Q: What does HSE06 on r2SCAN geometries give for an O atom (bonded to 3 In; to 4 In without the defect; 3.01 Å from the defect) at interstitial H (charge -1; as a hydroxyl; nearest metals In at 2.5 Å, Ga at 2.7 Å, In at 2.8 Å, In at 2.8 Å and Ga at 2.9 Å) in amorphous indium gallium oxide with an atomic In:Ga ratio of 2:1 (remark: such values missed their lab check; a learned potential made the glass; it may ionize in a larger cell; metals trap two of the electrons, and in HSE06 such forms are almost never as stable as charge +1; includes a lasting rearrangement of the glass)?
A: The C_Q(¹⁷O) is 5.51 MHz.

Q: What does RPBE on rescaled rev-vdW-DF2 geometries give for carbon ingress at the Ni/Si-terminated (010) face of NiSi (b<a<c axes, C at 1.7 atoms per nm², from the minimum-energy site in the 0–2.15 Å depth range to the minimum-energy site in the 2.15–4.3 Å depth range) (remark: not checked against measurements; a host atom moved far off its site; the saddle leads to a state with a displaced host atom)?
A: The energy barrier for the entire pathway, neglecting zero-point vibrational energy is 1.59 eV.

Q: What does rev-vdW-DF2 give for COH* dissociation to CO* + H* on the RuAl(110) surface exposing both Al and Ru (remark: not checked against measurements)?
A: The ΔE_rxn (species adsorbed separately) is -1.07 eV.

Task: estimate the r2SCAN on HSE06 geometries result for the hydrogen–lithium complex (Hᵢ–Li_Ga) in monoclinic gallium oxide (charge 0, spin 1/2, on the Ga site with 4 O at a mean 1.84 Å, about C1 symmetry, nucleus: O with 3 Ga at 1.85 to 2.00 Å, 2.5 Å from the atom with the most spin) (remark: in a test radical the isotropic part was over 25% off the all-electron value).
Answer: ¹⁷O Fermi contact term -40.5 MHz and anisotropic ¹⁷O hyperfine coupling constant b (A∥ = a + 2b) -29.0 MHz

Task: estimate the r²SCAN result for S on As's site near the interface of Al2O3 on As-terminated In0.5Ga0.5As(001) (4.0 Å into the In0.5Ga0.5As from interface 1, the upper As-terminated (001) face of In0.5Ga0.5As against Al2O3) (remark: one site in one model; shallow levels aren't counted).
Answer: sole stable charge state within the In₀.₅Ga₀.₅As band gap 1 e

Task: estimate the ωB97M-V/SMD//B3LYP-D4 with no outer waters result for [TiO(C₂H₄NO₂)₂(OH)₂]2- in aqueous media (distorted octahedral, singlet, ligand bound by 2 amine N and 1 carboxyl O; ligand, in any protonation state: glycinate).
Answer: WBI(Ti–O_carboxyl) 0.34, minimum Wiberg bond index between Ti and the ligand's amino N 0.13, maximal Wiberg bond index from Ti to a ligand amine N atom 0.31, Wiberg bond order between Ti and the oxo ligand 1.80, smallest Wiberg bond order among the Ti–OH bonds 0.72 and largest Wiberg index between titanium and any coordinated OH⁻ 0.73

Task: estimate the r2SCAN+rVV10 result for a Si atom (bonded to 3 H and N) of intact adsorbed trisilylamine on distorted form of the adsorbate-free c-TaN(100) surface (adsorbed at an areal density of 0.65/nm²) (remark: the thin slab distorts; the surface is metastable, as it has a lower form; at best metastable, as a reacted form is lower; a bond of the surface opens).
Answer: length of the shortest silicon–hydrogen bond 1.48 Å, length of the longest silicon–hydrogen bond 1.51 Å, d_Si-N 1.77 Å and vertical offset Δz from the highest non-H atom of the pre-adsorption surface 2.4 Å

Task: estimate the RPBE//rev-vdW-DF2 result for loss of one I atom from adsorbed SiClI₂ to the surface, forming SiClI* and I*, on Si-terminated Mo₅Si₃(110) (remark: further bonds break past the saddle).
Answer: energy barrier for the surface reaction from the adsorbed initial state 0.13 eV